Calculated properties

Calculations on an O atom (neighbours Ga at 1.84 Å (which has 4 O), In at 2.01 Å (4 O), In at 2.31 Å (6 O)) in amorphous In-Ga-Zn oxide (In:Ga:Zn = 2:1:3) (defect-free, quenched sample 6) with DFT-r2SCAN (remark: not checked against measurements; a learned potential made the glass) yield an O 1s BE shift (initial state only) vs. mean O BE of the defect-free film of 0.07 eV.
Calculations on Cl at a vacancy trap on the B sublattice of zirconium diboride (P6/mmm) (Cl next to 3 B and 6 Zr) with RPBE on rescaled r2SCAN geometries (remark: not checked against measurements) yield an E<sub>b</sub> of interstitial Cl to the vacancy (no ZPE, E<sub>b</sub> > 0 for attraction) of 6.17 eV and a Cl–vacancy binding energy (relative to interstitial Cl, positive for attraction, with r2SCAN ZPE correction) of 6.23 eV.
Calculations on the third intermediate in the aqueous cleavage of the Ge-N bond of GeF3-NHGe(OH)3 (a cluster model of the oxidised surface of a nitride of Ge) by OH⁻ (3 further explicit waters, etchant at 1 mol/L, associative path; at this point: adduct) with ωB97M-V/SMD//B3LYP-D4 yield a Wiberg bond index of the Ge–N bond to the leaving group of 0.66, an IAO atomic charge at the Ge centre of 1.75 e and a partial charge on the leaving nitrogen from intrinsic atomic orbital analysis of -1.08 e.
Calculations on an N atom (bonded to 2 C and Si, and to Ti of the surface) of intact adsorbed SiH3(NMe2) on bare TiN(100) (coverage 0.86 per nm²) with r2SCAN ΔSCF on r2SCAN+rVV10 geometries (remark: not checked against measurements; the hole is probably overscreened in this small cell) yield a core-level N 1s binding-energy shift (relative to N bonded to 2 C and Si in gaseous SiH3(NMe2), after adding the adsorbate-free surface's work function) of -1.78 eV and a final-state (screening) part of the N 1s shift (relative to N bonded to 2 C and Si in gaseous SiH3(NMe2), after adding the adsorbate-free surface's work function) of -2.43 eV.
Calculations on the reactant complex of the gas-phase silylation ReCl5 + SiH4 → Re(SiH3)Cl4 + HCl (triplet) with ωB97M-V//ωB97X-D3(BJ) (ωB97X-V for some structures) (remark: not checked against measurements; strong spin-orbit coupling is left out) yield a H(298 K) − ΣH(free reactants, 298 K) of 0.8 kJ mol⁻¹.
Calculations on Pd diffusing by the vacancy mechanism in hafnium nitride (Fm-3m) (on N's site, paired with a vacancy of N) with optB86b-vdW on r2SCAN geometries (remark: not checked against measurements; activation energies built on it missed their lab check) yield a barrier to long-range 3D migration of 3.35 eV and a peak energy of the highest impurity–vacancy exchange step, measured from the most strongly bound impurity–vacancy pair of 2.87 eV.
Calculations on Lu<sub>Hf</sub>–W<sub>Hf</sub> in monoclinic hafnium oxide (in its lowest form at each charge) with DFT-r2SCAN (remark: the supercell may bias an open shell's anisotropy; not checked against measurements) yield a lowest principal value of the elastic dipole tensor for q = -1, E<sub>F</sub> = E<sub>VBM</sub> (positive = expansive) of 0.7 eV, a middle eigenvalue of the elastic dipole tensor, charge state -1, E<sub>F</sub> at the valence band maximum (positive for lattice expansion) of 2.4 eV and a maximum principal elastic dipole, charge -1, E<sub>F</sub> − E<sub>VBM</sub> = 0 (positive for expansion) of 7.1 eV.
With DFT-HSE06, we obtain for a Pt<sub>i</sub> center in Ga<sub>3</sub>AlP<sub>4</sub> (P-43m) (an ordered alloy) (remark: a lower state may be missing; spin-orbit coupling matters here, and is left out; less sure for a partly filled d or f shell; this method missed its lab check) a donor level (+/0) above E<sub>v</sub> of 0.48 eV and a donor level (+/0) below E<sub>c</sub> of 1.80 eV.
With PBEsol ΔSCF on r2SCAN+rVV10 geometries, we obtain for an O atom (bonded to Si of the surface; accepting an H bond from N) of reacted O3 (split into OH (with H from the slab, on Si), O (on Si) and O (on N)) on β-Si3N4(0001) with 6.0 Si-H and 6.0 NH per nm² (coverage 0.67 per nm²) (remark: not checked against measurements; other products may be lower; less sure, as electrons probably drifted into a level that the hole pulls down) a core-level O 1s binding-energy shift relative to O bonded to 2 O in gaseous O<sub>3</sub> of -13.74 eV.
With DFT-r2SCAN, we obtain for an In atom (neighbours O at 2.11, 2.16, 2.17, 2.18, 2.29 and 2.30 Å; nearest metal Zn at 3.25 Å; 5.13 Å from the defect) at an O vacancy with one H 2.3 Å away (charge 0; as H on metal; the missing O was bonded to 3 In and 1 Zn; the metals nearest to the vacant site are In at 1.9 Å, In at 2.0 Å, In at 2.7 Å, Zn at 2.7 Å and In at 3.4 Å) in amorphous In-Ga-Zn oxide (In:Ga:Zn = 5:1:3) (remark: a learned potential made the glass; the structure isn't a minimum in HSE06; this form is never the stable one in HSE06) a l = 0 component of the spin population in the atom's PAW augmentation sphere of 0.003 electrons, a p component of the local spin magnetization in the PAW sphere of 0.002 electrons and an atomic d spin population ρ<sub>d</sub> within the PAW radius of 0.001 electrons.
With HSE06 on r2SCAN geometries, we obtain for yttrium on the gallium sublattice at a threading mixed dislocation with b = 1/3⟨11-23⟩ in gallium nitride (P6<sub>3</sub>mc) (Burgers vector 1/3⟨11-23⟩, line along [0001], glide plane (1-100), lowest core structure found, one defect per 10.4 Å of line) (remark: not checked against measurements) a most stable charge state at the dislocation core with the Fermi level at mid-gap of 0.00 e and an equilibrium charge state q in the bulk for E<sub>F</sub> = E<sub>VBM</sub> + E<sub>g</sub>/2 of 0.00 e.
With DFT-r2SCAN, we obtain for the Mn-F pair (Mn on Cu's site and interstitial F) in CuAl2 (I4/mcm) (θ phase structure, 96-site supercell, 3.31 Å apart, sharing 1 host neighbour, F beside 2 Al) (remark: the functionals find different magnetic states) a local magnetic moment on Mn of 2.80 μ_B and a local magnetic moment on F of 0.00 μ_B.
With HSE06 on r2SCAN geometries, we obtain for an O atom (bonded to 4 In at 2.01 to 2.55 Å) in amorphous oxide with a metal composition of In:Ga:Zn = 4:1:1 (defect-free, quenched sample 7) (remark: such values missed their lab check; a learned potential made the glass) an electric quadrupole coupling constant C_Q of the O-17 nucleus of 3.91 MHz.
Calculations on a Zn atom (bonded to 4 O; 2.78 Å from the defect) at interstitial H (charge -1; as a hydroxyl; nearest metals Zn at 2.6 Å, Ga at 2.6 Å, Zn at 2.7 Å, Zn at 2.8 Å and Ga at 2.9 Å) in non-crystalline Ga-Zn oxide of metal composition Ga:Zn = 1:1 with DFT-r2SCAN (remark: not checked against measurements; a learned potential made the glass; metals trap two of the electrons; without the cell's charged background, about 0.2 eV higher per unit of positive charge; with the core hole its sign may differ) yield a Zn 1s BE shift (initial state only) vs. mean Zn BE of the defect-free film of -0.14 eV and a Zn 1s binding energy shift in the initial-state approximation, relative to the same atom without the defect of 0.06 eV.
Calculations on the surface reaction CH<sub>3</sub>OH(ads) → CH<sub>2</sub>OH(ads) + H(ads) on Ir(211) precovered with 1.6 ethylcyclopentadienyl groups per nm² (1.82 nm² cell) with rev-vdW-DF2 (remark: this method missed its lab check on clean surfaces' barriers; the barrier may be too high, as the path starts above the reactants' lowest state; any barrier to entering the layer is left out) yield an apparent activation energy relative to the gas-phase reactant of -0.27 eV.
With ωB97M-V//r2SCAN+rVV10, we obtain for the ligand transfer F* + HCl → Cl* + HF, which hands Cl to a top Hf atom (originally bonded to 6 F) on HfF<sub>4</sub>(-111) facet (1.78 nm² cell) (remark: not checked against measurements) an initial-state adsorption energy E<sub>ads</sub> (negative values indicate binding) of -0.47 eV, a net reaction energy including product desorption, relative to the separated reactants of 0.21 eV, a reaction energy before product desorption, relative to the separated reactants of -0.15 eV and a reaction energy of the product desorption step of 0.36 eV.
With DD-r2SCAN, we obtain for Al on Si's site next to interstitial H in alpha-quartz SiO2 (P3221) (net spin 0 μB at charge 0 and 1 μB at charge -1) (remark: one charge is never the lowest (negative U); such values missed their lab check) a vertical photoionisation energy for electron release from charge state -1 of 8.01 eV and a vertical transition energy for radiative hole capture, initial charge state -1 of 2.57 eV.
Calculations on the ligand transfer F* + BCl3 → Cl* + BFCl2, which hands Cl to a top In atom (originally bonded to 6 F) on InF3(01-12) (1.17 nm² cell) with ωB97M-V//r2SCAN+rVV10 (remark: r2SCAN+rVV10 missed its lab check on barriers; a lower path may exist; the saddle may be that of another motion) yield a transition-state energy relative to the adsorbed products of 0.88 eV.
Calculations on a bilayer of MoSiGeN4 (N-Si-N-Mo-N-Ge-N from the bottom) on MoSiGeN4 (N-Ge-N-Mo-N-Si-N from the bottom) sliding from AbBcBbA BaAcAaB to AbBcBbA CbBaBbC stacking (sites lettered from the bottom, anions in capitals) with optB86b-vdW (remark: not checked against measurements; this method probably binds layers somewhat too strongly) yield an interlayer binding energy (in AbBcBbA BaAcAaB stacking) of 30.05 meV/Å², a sliding barrier (out of AbBcBbA BaAcAaB stacking) of 48.29 meV per unit cell, a sliding barrier per area (out of AbBcBbA BaAcAaB stacking) of 6.392 meV/Å² and a sliding barrier (out of AbBcBbA CbBaBbC stacking) of 0.52 meV per unit cell.
Calculations on attack by H<sub>2</sub>O<sub>2</sub>, with retention of its O–O bond, that ruptures the Ge–O bond of a GeH(SiH<sub>3</sub>)<sub>2</sub>-OH cluster representing SiGe in aqueous medium (3 further explicit waters, etchant at 1 mol/L, an alternative to the lowest path found, associative path) with PBE0-D3(BJ)/SMD//B3LYP-D4 (remark: this method missed its lab check) yield a ΔG‡ at 25 °C (maximum rise in G from the reactants or any prior minimum) of 90.0 kJ mol⁻¹.
With LC-ωPBE-D3(BJ)/SMD//B3LYP-D4, we obtain for the aqueous cleavage of the Si-Si bond of Si(OH)3-SiH(SiH3)2 (a cluster model of silicon) by HF2⁻ (3 further explicit waters, etchant at 1 mol/L, associative path) (remark: this method missed its lab check; the change with temperature is unreliable) a log10 of the per-bond transition state theory rate in s⁻¹ at 80 °C in 1 M etchant of 1.1.
Calculations on the reaction Si-O + NH3 → Si-NH2 + H-O of one molecule with one Si-O bond in amorphous SiOₓ with x = 1.5 (modelled as Si44O66) (at one 1.63 Å bond picked for a low product, with the attacked Si bonded to 4 O, and the leaving O to 2 Si at an angle of 153° to the bond) with rev-vdW-DF2 on r2SCAN+rVV10 geometries (remark: not checked against measurements; the glass is a bond-switching model) yield a relative energy ΔE of the reactant complex (free gas + empty glass = 0) of -0.30 eV.
With B2GP-PLYP-D3(BJ)//ωB97X-D3(BJ), we obtain for the gas-phase dissociative electron attachment e⁻ + La(NMe2)2(OH) → La(NMe2)2 + OH⁻ (remark: not checked against measurements) an E<sub>th</sub> (thermochemical, 0 K) of 3.40 eV.
Calculations on the Cl in-diffusion saddle point for the mixed Al–Sc termination of Al<sub>3</sub>Sc(111) (1.1 Cl atoms/nm², between its most stable site on the surface and that 2.15 to 4.3 Å deep) with rev-vdW-DF2 (remark: the saddle leads to a state with a displaced host atom) yield a largest atomic displacement in the host lattice of 1.15 Å and a host-lattice strain energy of 2.93 eV.